{"formula": "SrMg2P2", "sg": "P-3m1, no. 164", "xc": "DFT (r2SCAN)", "electron mass (in the ab plane) [m_e]": 0.30, "electron mass (along c) [m_e]": 1.8}
{"formula": "Cs2PtSe2", "sg": "Immm, no. 71", "xc": "r2SCAN+rVV10", "electron mass (along a) [m_e]": 0.66, "electron mass (along b) [m_e]": 1.0, "electron mass (along c) [m_e]": 4.1}
{"formula": "K2Au2P2Se6", "sg": "C2/m", "xc": "r2SCAN+rVV10", "electron mass (along b) [m_e]": 0.20, "electron mass (at 8° from [10−1]) [m_e]": 0.48, "electron mass (at 16° from [101]) [m_e]": 0.72}
{"formula": "C24H16HgMn2N4S6Sb2", "sg": "P-1", "xc": "r2SCAN+rVV10", "electron mass (at 14° from [101]) [m_e]": 3.6, "electron mass (at 10° from [110]) [m_e]": 4.9, "electron mass (at 22° from [1−1−1]) [m_e]": 27}
{"formula": "CuSbF5", "sg": "C2/c, no. 15", "xc": "r2SCAN+rVV10", "electron mass (at 11° from c) [m_e]": 8.8, "electron mass (at 11° from the normal to the bc plane) [m_e]": 20, "electron mass (along b) [m_e]": 40}
{"formula": "LaMo2SbO9", "sg": "C2/c, no. 15", "xc": "DFT (r2SCAN)", "electron mass (at 14° from a) [m_e]": 3.2, "electron mass (at 14° from the normal to the ab plane) [m_e]": 3.7, "electron mass (along b) [m_e]": 6.3}
{"formula": "YTiBO5", "sg": "C2/c, no. 15", "xc": "DFT (r2SCAN)", "electron mass (at 9° from c) [m_e]": 0.72, "electron mass (at 9° from the normal to the bc plane) [m_e]": 5.0, "electron mass (along b) [m_e]": 5.1}
{"formula": "C13H6O4S5", "sg": "Cm, no. 8", "xc": "r2SCAN+rVV10", "electron mass (at 5° from a) [m_e]": 2.9, "electron mass (along b) [m_e]": 6.3, "electron mass (at 5° from the normal to the ab plane) [m_e]": 6.6}